We ran SCAN on orthorhombic WAlO4 [Cmmm, No. 65] (-0.75% (001) biaxial strain) and found that its DOS within ~0.2 eV of E_F is 0.141 states/eV per atom.
We ran GGA-PBEsol on Cr3CoAl4 [P4/mmm] and found that its DOS within ~0.2 eV of E_F is 0.574 states/eV per atom, its near-E_F spin polarization is -13.97 % and its maximum local spin moment is 2.444 Bohr magnetons.
When tetragonal PtPd2Tl [P4/mmm, No. 123] is calculated with optB88-vdW, the DOS within ~0.2 eV of E_F is 0.865 states/eV per atom, the average band velocity magnitude at E_F is 3.317 10⁵ m/s, the VRH shear modulus G is 33.30 GPa, the Hill-averaged Young's modulus is 92.71 GPa, the stiffness matrix element C11 is 169.1 GPa and the stiffness matrix element C12 is 127.0 GPa.
When orthorhombic Co2PtPd [Pmmm, No. 47] (with the lattice vectors of Co2PtCu) is calculated with PBEsol+SOC, the DOS within ~0.2 eV of E_F is 1.026 states/eV per atom, the maximum local spin moment is 1.730 Bohr magnetons and the maximum absolute site-resolved orbital moment m_orb is 0.083 Bohr magnetons.
When tetragonal BaPtCdGa2 [I-4m2, No. 119] (uniaxial [110] strain of -1.5%) is calculated with r2SCAN-L, the DOS within ~0.2 eV of E_F is 0.642 states/eV per atom.
We ran r²SCAN on tetragonal TiPt2Al5 [I4/mmm, No. 139] and found that its DOS within ~0.2 eV of E_F is 0.286 states/eV per atom, its VRH shear modulus G is 76.98 GPa, its Hill-averaged Young's modulus is 194.5 GPa, its stiffness matrix element C11 is 227.6 GPa, its stiffness matrix element C12 is 75.20 GPa and its stiffness matrix element C13 is 96.75 GPa.
When A15 Ta3Au [Pm-3n, No. 223] is calculated with HSE, the DOS within ~0.2 eV of E_F is 0.915 states/eV per atom.
When hexagonal BaPt3Cu2 [P6/mmm, No. 191] (uniaxial [0001] strain of -2.4%) is calculated with GGA-PBEsol, the DOS within ~0.2 eV of E_F is 0.575 states/eV per atom, the energy relative to the unstrained structure is 6.569 meV/atom and the σ (uniaxial, tension positive) is -4.282 GPa.
We ran r²SCAN on trigonal Cu3In2 [P-3m1, No. 164] (with the lattice vectors of Ni3In2) and found that its DOS within ~0.2 eV of E_F is 0.220 states/eV per atom.
When hexagonal VSn2 [P6_422, No. 181] is calculated with GGA-PBEsol, the DOS within ~0.2 eV of E_F is 0.737 states/eV per atom, the near-E_F spin polarization is 28.03 % and the maximum local spin moment is 0.435 Bohr magnetons.
When tetragonal ScRhPtSn [I-4m2, No. 119] (under biaxial strain of +4.5% in the (110) plane, other dimensions fixed) is calculated with DFT-LDA, the DOS within ~0.2 eV of E_F is 0.598 states/eV per atom and the average band velocity magnitude at E_F is 2.506 10⁵ m/s.
When orthorhombic Ca2IrRhZn4 [Amm2, No. 38] is calculated with r²SCAN, the DOS within ~0.2 eV of E_F is 0.390 states/eV per atom.
When TaNb3Mo3Al [R3] is calculated with GGA-PBEsol, the DOS within ~0.2 eV of E_F is 0.600 states/eV per atom.
We ran GGA-PBEsol on orthorhombic Sc6FeAg2 [Amm2, No. 38] (+0.8% (010) biaxial strain) and found that its DOS within ~0.2 eV of E_F is 1.617 states/eV per atom, its energy relative to the unstrained structure is 0.755 meV/atom and its average of the two in-plane principal stresses (tension taken as positive) is 0.477 GPa.
When Ni2Ge [P-62m] (-2% biaxial strain in the (0001) plane) is calculated with r²SCAN, the DOS within ~0.2 eV of E_F is 0.339 states/eV per atom, the energy relative to the unstrained structure is 3.113 meV/atom and the average of the two in-plane principal stresses (tension taken as positive) is -1.381 GPa.
We ran DFT-LDA on MgVF6 [Fm-3m] and found that its DOS within ~0.2 eV of E_F is 0.883 states/eV per atom, its near-E_F spin polarization is 100 % and its maximum local spin moment is 0.766 Bohr magnetons.
When trigonal W2RuNi2Si4 [P3m1, No. 156] is calculated with OFR2, the DOS within ~0.2 eV of E_F is 0.427 states/eV per atom.
When hexagonal ScCo5 [P6/mmm, No. 191] is calculated with GGA-PBEsol, the DOS within ~0.2 eV of E_F is 1.505 states/eV per atom, the near-E_F spin polarization is -73.70 % and the maximum local spin moment is 1.478 Bohr magnetons.
When CoNiAg2 [P-6m2] is calculated with SOGGA, the DOS within ~0.2 eV of E_F is 1.083 states/eV per atom, the near-E_F spin polarization is -61.16 % and the maximum local spin moment is 1.792 Bohr magnetons.
We ran DFT-LDA on rhombohedral MgTiH6 [R-3, No. 148] and found that its DOS within ~0.2 eV of E_F is 0.251 states/eV per atom.
When tetragonal VNi [P4/mmm, No. 123] is calculated with r²SCAN, the DOS within ~0.2 eV of E_F is 0.882 states/eV per atom and the average band velocity magnitude at E_F is 3.774 10⁵ m/s.
When monoclinic Hf2NbS5Te [Cm, No. 8] (uniaxial [100] strain of -1.5%) is calculated with r²SCAN, the DOS within ~0.2 eV of E_F is 0.353 states/eV per atom.
We ran GGA-PBEsol on cubic Cs2CrBr6 [Fm-3m, No. 225] ([110] axis strained by +3%, remaining dimensions unchanged) and found that its DOS within ~0.2 eV of E_F is 1.222 states/eV per atom, its near-E_F spin polarization is 66.16 %, its maximum local spin moment is 2.196 Bohr magnetons, its energy relative to the unstrained structure is 1.673 meV/atom and its σ (uniaxial, tension positive) is 0.495 GPa.
We ran LAK on tetragonal TiTa4W5 [P4/mmm, No. 123] and found that its DOS within ~0.2 eV of E_F is 0.905 states/eV per atom.
When orthorhombic Pd2InPb3 [Fmm2, No. 42] is calculated with r²SCAN, the DOS within ~0.2 eV of E_F is 0.394 states/eV per atom, the VRH shear modulus G is 24.35 GPa, the Hill-averaged Young's modulus is 65.91 GPa, the Hill-averaged Poisson ratio is 0.353, the longitudinal wave velocity of the polycrystalline aggregate is 3.053 km/s and the shear sound speed (polycrystalline) is 1.453 km/s.
When tetragonal TaNbCo2Al4 [P-4m2, No. 115] is calculated with LAK, the DOS within ~0.2 eV of E_F is 0.473 states/eV per atom.
We ran v2-sregTM on rhombohedral BaMgAgGa [R3m, No. 160] (at 6 GPa) and found that its DOS within ~0.2 eV of E_F is 0.615 states/eV per atom and its average band velocity magnitude at E_F is 3.422 10⁵ m/s.
We ran r2SCAN+rVV10 on W2ReS4Se2 [Cm] and found that its DOS within ~0.2 eV of E_F is 0.490 states/eV per atom.
We ran HSE on monoclinic RuPt5 [C2/m, No. 12] (at 16 GPa) and found that its DOS within ~0.2 eV of E_F is 0.939 states/eV per atom.
We ran WC on cubic TiCr2 [Fd-3m, No. 227] (at 4 GPa) and found that its DOS within ~0.2 eV of E_F is 0.539 states/eV per atom.
When Y3Ru2Au [P4/mmm] is calculated with PBEsol+SOC, the DOS within ~0.2 eV of E_F is 0.510 states/eV per atom.
We ran GGA-PBEsol on rhombohedral Co2IrAl4 [R-3m, No. 166] and found that its DOS within ~0.2 eV of E_F is 0.595 states/eV per atom, its VRH shear modulus G is 95.12 GPa, its Hill-averaged Young's modulus is 239.7 GPa, its stiffness matrix element C11 is 314.2 GPa, its stiffness matrix element C12 is 110.2 GPa and its stiffness matrix element C13 is 87.25 GPa.